DD-RSH-CAM gives a germanium dopant on a tungsten site (GeW) in tungstenite (WS₂) in P6₃/mmc a distance from the Ge atom to its nearest neighbour, S (charge 0) of 2.40 Å, a displacement of the Ge atom from the lattice site (charge 0) of 0.03 Å, a distance from the Ge atom to its nearest neighbour, S (charge -1) of 2.38 Å, a displacement of the Ge atom from the lattice site (charge -1) of 0.08 Å, a distance from the Ge atom to its nearest neighbour, S (charge -2) of 2.39 Å and a displacement of the Ge atom from the lattice site (charge -2) of 0.04 Å.